At the HSE level, Ga-vacancy defect near the interface of a pseudomorphically strained Al0.5Ga0.5N epilayer on GaN(0001) (6.2-Å depth in GaN relative to interface 1, (0001) (Ga-polar) GaN face adjoining Al0.5Ga0.5N, bonded to 4 N atoms) (remark: one site in one model; a metastable level; the defect moves or rebonds away from this site; a broken-symmetry spin state; this method missed its lab check) shows an E_t − E_v (+2/+1), GaN of 0.95 eV, an E_C − E_t (+2/+1, GaN) of 2.26 eV, an E_t − E_v (+2/+1), Al0.5Ga0.5N of 1.42 eV and an E_C − E_t (+2/+1, Al0.5Ga0.5N) of 2.73 eV.
At the TASK level, a near-interface H_i at the GaN(1-100)/SiO2 interface (site in a-SiO2 at 3.5 Å from interface no. 2, bound to 1 O in the +1 state and to 1 Si in the -1 state) (remark: one site in one model; one charge is only metastable; its depth differs with its charge; the same calculation in HSE06 missed its lab check) shows an E_t − E_v (+1/0), GaN of 4.12 eV.
At the TASK level, O on N's site with added H near the interface of Al2O3 on GaN(0001) (6.2 Å deep in GaN, interface 2, N-face (000-1) GaN/Al2O3) (remark: one site in one model; a metastable level in HSE06; the passivant doesn't stay bonded at the defect; the same calculation in HSE06 missed its lab check) shows an E_t − E_v (+1/0), GaN of 0.46 eV.
At the HSE level, the nitrogen vacancy with an added oxygen atom near the interface of Si3N4 deposited on the polar faces of GaN (1.5 Å into amorphous Si3N4 from interface 1 (Ga face, (0001), of GaN)) (remark: one site in one model; the defect moves or rebonds away from this site; this method missed its lab check) shows an E_t − E_v (+1/-1), GaN of 2.62 eV.
According to HISS, an N vacancy with added H near the interface of pseudomorphic Al0.25Ga0.75N on GaN(0001) (1.6 Å into the Al0.25Ga0.75N from interface 2, the N face, (000-1), of GaN against Al0.25Ga0.75N) (remark: one site in one model; a metastable level in HSE06; the same calculation in HSE06 missed its lab check) has an E_t − E_v (+1/0), GaN of 2.48 eV.